| crystal | space group | case | method | result |
|---|---|---|---|---|
| In4AsP3 | P63mc | - | r²SCAN+rVV10 | atomic volume 26.1 A^3/atom |
| Na3CaFe2P3O12 | R-3c | - | r²SCAN+U | lowest optic-mode frequency ω_opt,min -344 1/cm |
| NH4AlGeO4 | Pna21 | - | DFT-r2SCAN | electron density-of-states effective mass 0.46 m0; DOS effective mass m_d* for holes 5.23 m0; smallest splitting between the lowest and next conduction bands near the conduction band minimum 1.37 eV; lightest principal electron mass 0.46 m0; largest principal value of the conduction-band effective mass tensor 0.48 m0; energy separation between the CBM and the opposite-spin conduction band edge 0.00 eV |
| CuTi3 | P4/mmm | - | DFT-r2SCAN | calculated energy band gap 0.00 eV |
| Pd4Ba5S | P-4m2 | (001) slab | DFT-r2SCAN | surface energy γ 0.34 J m⁻² |
| CdAl2SiN4 | Cmc21 | - | r²SCAN+rVV10 | incompressibility 200 GPa |
| Ga2CdHg3Mg2Cu2Te10 | C2 | temperature: 300 | r²SCAN+rVV10 | phonon thermal conductivity along the c axis at room temperature from r2SCAN Boltzmann transport calculations 0.87 W/(m·K) |
| Mg6TiO8 | Fm-3m | (210) surface | DFT-r2SCAN | surface energy γ 1.71 J m⁻² |
| TeSe2 | C2 | - | DFT-r2SCAN | atomic volume 31.0 A^3/atom |
| LaCaNa3N | P3m1 | - | vdW-DF-cx | total magnetic moment per atom 0.00 Bohr magnetons per atom |
| Pb2GaIn | P2/c | - | anisotropic Eliashberg theory in PBEsol | superconducting critical temperature T_c (anisotropic Migdal–Eliashberg) 5.0 K |
| CuGe3N4 | Aea2 | - | DFT-HSE06 | calculated energy band gap 1.69 eV |